Simulation summary

| crystal | space group | system | expt. | functional | remark | result |
|---|---|---|---|---|---|---|
| SnGe2WO8 | Cmm2 | Ga on the Ge site (GaGe) (site 2 of 2), on 1 of 4 sublattice sites | - | PBEsol | - | substitution energy E_sub -1.29 eV |
| PtPd5Si3 (010) | Amm2 | 11.2 Å thin film | - | PBE | - | average nearest-neighbor distance ⟨dNN⟩ 2.427 Å; geometric slab thickness excluding atomic radii 9.698 Å; minimum nearest-neighbour distance 2.358 Å |
| Hf2Se3S3 | Pm | sheet, 2 layers | - | vdW-DF-C09 | doubtful | ionization potential (IP) 5.65 eV |
| theta-Al2O3 (100) | - | 5.8 Å thin film | bulk Al2O3 (θ, C2/m): band gap 7.4 eV | PBE | - | calculated band gap Eg 4.14 eV |
| In3Ga2Al3PN7 | Cm | - | - | vdW-DF | - | mixing energy relative to In3Ga2Al3P8 and In3Ga2Al3N8 in the Cm structure 66.78 meV/atom |
| ordered Sn0.5Si0.5O2 | Cmmm | neutral native O interstitial (O_i), 24-atom cell, chemical potentials of the pure elements | - | PBEsol | doubtful: it includes the strain energy of another functional's geometry | formation enthalpy 1.52 eV |
| MnSn2 (101) | I4/mcm | 6.2 Å thin film | - | r2SCAN | - | calculated band gap Eg 0.00 eV |
| wurtzite LiCl (10-10) | - | 10.2 Å thin film | - | PBE+D3(BJ) | - | ionization potential (IP) 7.66 eV |